Crystal & Space group & System & Method & Theoretical E_g [eV] \\
\hline
SrBaNH & Cm, monoclinic & +2% (010) biaxial strain & HSE06@PBE & 2.8 \\
C6H4F8N2O6 & P-1, triclinic & -1% [100] uniaxial strain & rVV10 & 4.2 \\
SnGeSeTe & Pmmm, orthorhombic & at 4 GPa & DFT-LDA & 0.0 \\
C4H8N2O2Se & P-1, triclinic & +3% [010] uniaxial strain, lateral dimensions fixed & DSH & 5.1 \\